Computed values

cadmium(II) carbonate (R-3c), in the unit cell of MgCO3
functional: RPBE
remark: without LO-TO splitting
maximum zone-center phonon frequency (no LO-TO splitting): 1505 1/cm

ordered Ga0.125Al0.875P (Pm)
functional: DFT-r2SCAN
minimum first-shell coordination distance d_min of Ga: 2.367 Å
d_max from Ga to its first coordination shell: 2.375 Å

CdGeCO (R3m)
functional: SevenNet-0 (machine-learned potential)
remark: without LO-TO splitting
maximum zone-center phonon frequency (no LO-TO splitting): 622 1/cm

NbAl (P4/mmm)
functional: DFT-PBE
mean atomic volume: 16.8 Å^3/atom

Cs3NbO8 (I-42m)
functional: DFT-PBEsol
mean atomic volume: 18.5 Å^3/atom

wurtzite gallium monoarsenide
functional: DFT-r2SCAN
computed Eg: 0.96 eV
lab value: GaAs (F-43m): band gap 1.4 eV (300 K)

WMo2VS8 (Pmm2), +4.5% biaxial strain parallel to (001)
functional: PBE+D3(BJ)
d_max from V to its first coordination shell: 2.371 Å
lattice strain Δd/d0 of the (001) planes: -1.256 %

TiNb2Mo3N6 (P3m1), [11-20]–[1-100] shear strain: +6.75%
functional: DFT-PBEsol
N(E) within ~0.4 eV of EF: 0.408 states/eV per atom
strain energy: 23.14 meV per atom
shear stress component: 11.33 GPa